DFT results

Compound & System & Functional & Remark & E_TS relative to the separated reactants [eV] & E_TS − E_IS, with the adsorbed state as initial state (IS) [eV] & ΔE, separated reactants → adsorbed products [eV] & Reaction energy from the separated reactants to the separated products [eV] \\
\hline
non-crystalline SiO2 with 4.1 surface OH groups per square nanometer & reaction O-[C3H9Si]* + AlEt3 → O-AlEt2* + [C3H9Si]Et (AlEt3 = triethylaluminium) at a full inhibitor layer of (dimethylamino)trimethylsilane (bound by SiMe3(NMe2) + H* → SiC3H9* + C2H7N; 2.8 per nm²), 1.45 nm² surface unit cell & optB88-vdW//r2SCAN+rVV10 & not checked against measurements; one patch of a glass that a learned potential made; the slab has a lower form & 1.05 & 1.92 & -2.02 & -1.29 \\